DFT-r2SCAN gives Mg6PdAu2 (P-3m1, no. 164) an interband ε_2 at 3 eV of 5.6 and an interband ε_2 at 5 eV of 2.7.

DFT-r2SCAN predicts that LaMg2Ga (Cmcm, no. 63) has an interband ε_2 at 0.5 eV of 35, an interband ε_2 at 0.75 eV of 30, an interband ε_2 at 1 eV of 37, an interband ε_2 at 1.25 eV of 39, an interband ε_2 at 1.5 eV of 46 and an interband ε_2 at 2 eV of 25.

DFT-r2SCAN gives Fe3Ge (Pm-3m) an interband ε_2 at 0.5 eV of 45, an interband ε_2 at 0.75 eV of 39, an interband ε_2 at 1 eV of 31, an interband ε_2 at 1.25 eV of 26, an interband ε_2 at 1.5 eV of 22 and an interband ε_2 at 2 eV of 22.

DFT-r2SCAN gives ScRh4Sn6 (I-42m, no. 121) an interband ε_2 at 3 eV of 17 and an interband ε_2 at 5 eV of 9.8.

DFT-r2SCAN gives WCoNi2 (I-4m2, no. 119) an interband ε_2 at 0.5 eV of 36, an interband ε_2 at 0.75 eV of 41, an interband ε_2 at 1 eV of 38, an interband ε_2 at 1.25 eV of 36, an interband ε_2 at 1.5 eV of 33 and an interband ε_2 at 2 eV of 37.

DFT-r2SCAN predicts that Ta2Mo (Cmcm) has an interband ε_2 at 0.5 eV of 93, an interband ε_2 at 0.75 eV of 45, an interband ε_2 at 1 eV of 35, an interband ε_2 at 1.25 eV of 23, an interband ε_2 at 1.5 eV of 23 and an interband ε_2 at 2 eV of 21.

DFT-r2SCAN gives Zr4Ni2In5 (P2/m) an interband ε_2 at 3 eV of 17 and an interband ε_2 at 5 eV of 11.

DFT-r2SCAN predicts that UFe2Ni (P4/mmm, no. 123) has an interband ε_2 at 3 eV of 21 and an interband ε_2 at 5 eV of 15.

DFT-r2SCAN predicts that BaOs4Sb12 (Im-3, no. 204) has an interband ε_2 at 0.5 eV of 22, an interband ε_2 at 0.75 eV of 7.2, an interband ε_2 at 1 eV of 6.8, an interband ε_2 at 1.25 eV of 6.4, an interband ε_2 at 1.5 eV of 3.0 and an interband ε_2 at 2 eV of 11.

DFT-r2SCAN predicts that Pt8Cu3B2 (C2/m, no. 12) has an interband ε_2 at 0.5 eV of 66, an interband ε_2 at 0.75 eV of 52, an interband ε_2 at 1 eV of 45, an interband ε_2 at 1.25 eV of 33, an interband ε_2 at 1.5 eV of 26 and an interband ε_2 at 2 eV of 21.

DFT-r2SCAN gives Hf3Zr3TaN8 (R-3m) an interband ε_2 at 3 eV of 4.0 and an interband ε_2 at 5 eV of 3.1.

DFT-r2SCAN gives YSc3 (P6_3/mmc, no. 194) an interband ε_2 at 0.5 eV of 25, an interband ε_2 at 0.75 eV of 31, an interband ε_2 at 1 eV of 28, an interband ε_2 at 1.25 eV of 25, an interband ε_2 at 1.5 eV of 20 and an interband ε_2 at 2 eV of 19.